Compound; System; Method; Shortest distance from the molecule's H to the surface's Cu [Å]; Elongation of the molecule's most stretched H-H bond on adsorption [%]; Net Bader charge of the adsorbed molecule [e]
bare Cu(100); H2 adsorbed, 1.01 nm² cell; r2SCAN+rVV10; 1.81; 6; -0.02